We ran DFT-HSE06 on an added P atom (bonded to 3 O at 1.63 to 1.64 Å; 5.9 Å into the amorphous SiO2 from the interface) at a Si dangling bond (backed by three O) with P in place of the Si (charge 0; 5.9 Å into the amorphous SiO2 from the interface) in a stack of nitrided SiO2 on Si(001) (remark: one small model of the interface) and found that its net charge on P from ground-state IAO population analysis is 1.29 e.